| Compound | Symmetry | Functional | Result |
|---|---|---|---|
| monoclinic In₂Al₄AsP₅ | Cm, #8 | HSE06 | calculated least direct gap 2.57 eV |
| ZnBeSnGeN4 | Pc | HSE06 | calculated least direct gap 2.84 eV; calculated band gap with spin-orbit coupling 2.84 eV |
| CaTe | F-43m | r²SCAN | calculated least direct gap 3.52 eV |
| triclinic CsSe₃S₃ | P1, #1 | HSE06 | calculated least direct gap 2.20 eV |
| tetragonal BiScO₄ | I4₁/a, #88 | r²SCAN | calculated least direct gap 1.35 eV |
| orthorhombic BaLuCuS₃ | Cmcm, #63 | HSE06 | calculated least direct gap 2.32 eV; calculated band gap with spin-orbit coupling 2.06 eV |
| tetragonal ordered In₀.₆₂₅Ga₀.₃₇₅N | P4̄, #81 | r²SCAN | calculated least direct gap 0.52 eV |
| Sr24As28Te27 | Pm | HSE06 | calculated least direct gap 0.94 eV |